Formula; Symmetry; Method; Result
AgBiEu; P63/mmc, #194; r2SCAN; "maximum local magnetic moment 6.94 Bohr magnetons; volume magnetization μ_0M 0.95 T; magnitude of the spin polarisation of the Fermi-level density of states 96 %; energy of the lowest non-ferromagnetic order relative to the ferromagnetic state 5 meV per magnetic atom"
Co2O(PO4); C2/c; r2SCAN+rVV10; "maximum local magnetic moment 2.74 Bohr magnetons; volume magnetization μ_0M 0.00 T; energy of the lowest non-ferromagnetic order relative to the ferromagnetic state -139 meV per magnetic atom"
BiMn3Na3P2; P4/nmm, #129; r2SCAN+rVV10; "maximum local magnetic moment 4.07 Bohr magnetons; volume magnetization μ_0M 0.00 T; energy of the lowest non-ferromagnetic order relative to the ferromagnetic state -446 meV per magnetic atom"
Br3CrCs; C2/m, #12; r2SCAN+rVV10; "maximum local magnetic moment 3.51 Bohr magnetons; volume magnetization μ_0M 0.00 T"